DFT results

Within r2SCAN+rVV10, La-substituted Pbca ZrO2 (antipolar orthorhombic), La/(all cations) = 12.5%, compensating O vacancy site fraction = 3.12% (in-plane lattice fixed to the polar phase's (111) plane at +2% biaxial strain, most stable orientation of this phase, one Zr28La4O62 special quasirandom structure) (remark: not checked against measurements) is found to have a relative energy ΔE (vs. monoclinic film) of -25.7 meV per formula unit.
A B substitutional on Ce in cubic ceria was studied in DD-RSH-CAM, where its closest boron–oxygen distance, charge state +1 equals 1.34 Å and its magnitude of the B displacement from its lattice site for defect charge +1 equals 1.30 Å.
Within RPBE//r2SCAN+rVV10, the reaction O-H* + Mg(EtCp)2 → O-Mg(EtCp)* + EtCpH (first ligand exchange) on hydroxylated α-Al2O3(0001) slab carrying 15.3 bridging OH groups per square nanometre (lateral cell size 1.37 nm²) (remark: not checked against measurements; a ligand has slipped in that state) is found to have an initial-state adsorption energy ΔE_ads (negative if energetically favourable) of 0.60 eV.
a single Al adatom at an Ta-substituted A-type step of Al(111), with every second edge atom replaced by Ta was studied in r2SCAN+rVV10 (remark: this method missed its lab check on barriers; a lower route may have been missed; a lower site may have been missed; the adatom is metastable, as it's lower once it enters or rearranges the surface; the added element's arrangement is assumed), where its hopping activation energy along the base of the step equals 0.944 eV.